Simulation summary

γ-bismuth stannate, +1% uniaxial strain along [001]; DFT (PBE) (remark: doubtful); m_h* (harmonic average over directions): 3.457 m₀
KSbS2 (space group C2/c, No. 15); DFT (r2SCAN); m_h* (harmonic average over directions): 0.890 m₀